Simulation summary

Formula, Symmetry, Case, Method, Remark, Result
molybdenum monocarbide, P-6m2, "Ni in solid solution, chemical-potential range limited by precipitation of the pure elements or by vacancies forming spontaneously, without other compounds as competing phases", optB86b-vdW on r2SCAN geometries, the same calculation in r2SCAN missed its lab check, "equilibrium activation energy Q for diffusion via Mo vacancies in the Mo-rich limit, measured from its lowest-energy site 8.54 eV; equilibrium activation energy for diffusion by the C vacancy mechanism, relative to its most stable site (Mo-rich limit) 4.40 eV; equilibrium activation energy for diffusion by the Mo vacancy mechanism, relative to its most stable site (C-rich limit) 8.09 eV; equilibrium activation energy Q for diffusion via C vacancies in the C-rich limit, measured from its lowest-energy site 5.75 eV"
Mo3Si, Pm-3n, "dissolved Ag, rich limits set by the pure elements or spontaneous vacancies, ignoring other compounds", r2SCAN meta-GGA, this method missed its lab check; this route is in doubt, "equilibrium activation energy Q for diffusion via Mo vacancies in the Mo-rich limit, measured from its lowest-energy site 5.82 eV; equilibrium activation energy for diffusion by the Mo vacancy mechanism, relative to its most stable site (Si-rich limit) 3.68 eV"
AlMo3, Pm-3n, "K in solid solution, chemical-potential range limited by precipitation of the pure elements or by vacancies forming spontaneously, without other compounds as competing phases", r2SCAN meta-GGA, this method missed its lab check, "equilibrium activation energy Q for diffusion via Mo vacancies in the Mo-rich limit, measured from its lowest-energy site 5.44 eV; equilibrium activation energy for diffusion by the Mo vacancy mechanism, relative to its most stable site (Al-rich limit) 5.10 eV"
molybdenum mononitride, Pnma, "Pd in solid solution, chemical-potential range limited by precipitation of the pure elements or by vacancies forming spontaneously, without other compounds as competing phases", RPBE on r2SCAN geometries, "the same calculation in r2SCAN missed its lab check; the perfect host can distort, which makes this less sure; this route is in doubt", "equilibrium activation energy Q for diffusion via Mo vacancies in the Mo-rich limit, measured from its lowest-energy site 2.77 eV; equilibrium activation energy for diffusion by the Mo vacancy mechanism, relative to its most stable site (N-rich limit) 2.33 eV"
molybdenum hemicarbide, Pbcn, "Os in solid solution, chemical-potential range limited by precipitation of the pure elements or by vacancies forming spontaneously, without other compounds as competing phases", RPBE on r2SCAN geometries, the same calculation in r2SCAN missed its lab check, "equilibrium activation energy Q for diffusion via Mo vacancies in the Mo-rich limit, measured from its lowest-energy site 4.86 eV; equilibrium activation energy for diffusion by the Mo vacancy mechanism, relative to its most stable site (C-rich limit) 4.59 eV"
MoP, P-6m2, "dissolved Na, rich limits set by the pure elements or spontaneous vacancies, ignoring other compounds", PBEsol on r2SCAN geometries, the same calculation in r2SCAN missed its lab check; this route is in doubt, "equilibrium activation energy Q for diffusion via Mo vacancies in the Mo-rich limit, measured from its lowest-energy site 6.26 eV; equilibrium activation energy for diffusion by the Mo vacancy mechanism, relative to its most stable site (P-rich limit) 4.74 eV"